{"compound": "ScCo2Ga3", "space_group": "Cmcm", "method": "r2SCAN", "shear modulus μ [GPa]": 53.7, "elastic modulus (E) [GPa]": 139, "Poisson's ratio σ": 0.30, "mass density [g/cm^3]": 7.05, "bulk modulus B [GPa]": 115, "Ranganathan–Ostoja-Starzewski anisotropy index": 0.61}
{"compound": "Hf3AuCN", "space_group": "P-3m1", "method": "r2SCAN", "electronic density of states N(EF) with SO coupling [per eV per atom]": 0.28}